Calculated properties

a-InGaZnO4 model prepared by cooling at 270 K/ps, O atom (bonded to 3 In and 1 Ga; 3.53 Å from the defect) at an O vacancy (charge 0; the missing O was bonded to 1 In, 1 Ga and 1 Zn; nearest metals Zn at 1.3 Å, Ga at 2.0 Å, In at 2.4 Å, Ga at 3.2 Å and Ga at 3.5 Å) by HSE06 on r²SCAN geometries (remark: such values missed their lab check; a learned potential made the glass) -> C_Q(¹⁷O) 3.02 MHz
Pca2₁ Hf0.5Zr0.5O2:N (3.12% anion-site substitution, 1.56% of O sites vacant for charge compensation), single-domain (001) epitaxial film at 0% in-plane biaxial strain, single Hf16Zr16O61N2 SQS, 1 ∥ long axis, 3 ∥ polarization defined relative to the fluorite phase by r2SCAN (remark: not checked against measurements) -> effective d33 of a film clamped by its substrate, along the film normal -2.54 pm/V
H atom transfer from adsorbed AlH3Cl to the Al-terminated RuAl(100) surface, leaving AlH2Cl* by rev-vdW-DF2 (remark: this method missed its lab check) -> intrinsic activation energy of the surface step, from the adsorbed reactant 0.99 eV
non-crystalline SiO2 with an areal fluorine density of 4.1 atoms nm⁻², reaction F* + HfCl4 → Cl* + HfFCl3, 1.45 nm² supercell, gas pressure 10 Pa by transition-state theory on optB88-vdW//r²SCAN+rVV10 (remark: r2SCAN+rVV10 missed its lab check on sticking probabilities; an unconfirmed saddle; one patch of a glass that a learned potential made; the slab has a lower form; with estimated vibrations) -> Arrhenius activation energy of the surface reaction starting from the adsorbed state at 250 °C 1.00 eV, lg(k/s⁻¹) for the reaction starting from the adsorbed state, 250 °C 2.6, log10(k_rev/s⁻¹) at 250 °C 7.5, log10 of the reactive sticking probability at 250 °C -8.0
amorphous Ta2O5 with 4.7 OH per nm², reaction O-H* + Hf(MeCp)2Me(OMe) → O-Hf(MeCp)2(OMe)* + CH4 (Hf(MeCp)2Me(OMe) = methoxo(methyl)bis(methylcyclopentadienyl)hafnium), 1.27 nm² cell by r²SCAN+rVV10 (remark: this method missed its lab check on barriers; one patch of a glass that a learned potential made; the slab has a lower form) -> apparent barrier (transition state vs. separated reactants) -1.39 eV
RuO3(a) → RuO2(a) + O(a) on the Ru(10-15) facet by harmonic transition-state theory on optB88-vdW//rev-vdW-DF2 (remark: the same calculation in rev-vdW-DF2 missed its lab check on barriers; the barrier may be too low, as DFT didn't follow the whole path) -> log10 of the forward rate coefficient in s⁻¹ at 200 °C 11.3, log10 of the forward rate coefficient in s⁻¹ at 300 °C 11.6, log10 of the forward rate coefficient in s⁻¹ at 400 °C 11.8, log₁₀(k_−1/s⁻¹), reverse step, per site with θ = 1 for each reacting adsorbate, T = 300 °C 3.2, reactive sticking coefficient at 300 °C (log10) 0.0
AlAu (P2_1/m, No. 11), randomly located aluminum vacancy defects (V_Al), mean over directions with stationary atoms, defect-to-lattice-site ratio 6.0:100, or 12% of the aluminum positions by r²SCAN + Kubo-Greenwood on PBEsol geometries (remark: not checked against measurements; the perfect host distorts too; a cell changed shape, which a film might not allow) -> ρ0 45.8 μΩ·cm, ρ_res/c (c = defect concentration) 7.6 μΩ cm per % of sites
freestanding Al2O3 thin film with (001) surfaces and 6 cation layers derived from the bulk θ structure (C2/m), indexed on a 11.8 × 2.9 × 5.6 Å cell, 2×1 cell, with 2 × (O replaced by NH) on each face per 34 Å² cell by r²SCAN+rVV10 (remark: not checked against measurements; sensitive to the arrangement of H; the k-mesh can miss a band edge) -> electron affinity (EA) based on the bulk conduction band edge, averaged over the top and bottom surfaces 1.32 eV